When C8H4Cl2N2 (space group C2/c) is calculated with r2SCAN+rVV10, the minimum carbon–hydrogen bond distance d_min is 1.08 Å, the minimum carbon–nitrogen bond distance d_min is 1.29 Å and the minimum carbon–chlorine bond distance d_min is 1.73 Å.